{"compound": "(2×1)-reconstructed Si0.5Ge0.5(100) with each dimer atom capped by a single H", "system": "C atom (in C9H17N2Zr; bonded to H, 2 C and Zr; one of 5 alike) of the adsorbed product of the step Si-H* + ZrCp(NMe2)3 → Si-Zr(C5H5)(NMe2)2* + HNMe2, θ = 0.82 nm⁻²", "method": "r²SCAN on r²SCAN+rVV10 geometries", "remark": "one random arrangement of the alloy; the product may have lower forms", "Bader charge of C (ground state) [e]": -0.23, "Bader charge of C (with the core hole, counting its charge) [e]": -1.29, "adsorbate's gain of Bader electrons with the core hole (which overstates the charge transfer)": 0.19, "range of the initial-state C 1s shifts over the like atoms (highest less lowest) [eV]": 0.14}